Crystal & Space group & System & Method & Result \\
\hline
SrCaSiO$_4$ (calcium strontium orthosilicate) & P2$_1$/m & (10-1) surface plane, Ca-terminated, with O beneath, from the bulk band edges & DFT-r2SCAN & electron affinity -0.92 eV \\
Y2AlSi2 & Immm & (121) surface, ending in Y over Si & DFT-r2SCAN & direction-averaged surface stress (tensile positive) 1.2 N/m \\